formula, space group, case, theory, formation energy [eV/atom]
AuGe, "Cmmm, no. 65", NSP calculation, r²SCAN, 0.2
MgHgSn, "F-43m, no. 216", -, r²SCAN+rVV10, 0.0
GeSb2Se4, "R3m, no. 160", -, r²SCAN+rVV10, -0.2
Sc3HfRh4SbTe3, "P-42m, no. 111", -, r²SCAN+rVV10, -1.1
GdNi2O4, P21/c, -, r²SCAN+U, -2.0
Ti2Ta3Ge3, "P6_3/mcm, no. 193", -, r²SCAN, -0.5
Sr3Ca2YAlSn5O18, "P2_1/m, no. 11", -, HSE06, -2.4
LaBiSb, "I4/mmm, no. 139", -, r²SCAN+rVV10, -0.9